With r2SCAN meta-GGA, we obtain for HoMn2Ge2 in I4/mmm, #139 a resistivity times mean free path along worst axis of 37.2 ×10⁻¹⁶ Ω m².
With r2SCAN meta-GGA, we obtain for Sr2Pd4Sb3 in Cmce, #64 a mean Bader basin volume (Sr) of 18.5 Å³, a mean Bader basin volume (Pd) of 21.6 Å³ and a mean Bader basin volume (Sb) of 25.1 Å³.
Calculations on Cu3Zn3(AsO4)4 in P2_1/c, #14 with r2SCAN meta-GGA yield a formation energy of -1.29 eV/atom.
With r2SCAN meta-GGA, we obtain for ZrTi6Sb6 in P6/mmm, #191 a mean Bader charge (Zr) of 1.36 e, a mean Bader charge (Ti) of 0.93 e and a mean Bader charge (Sb) of -1.15 e.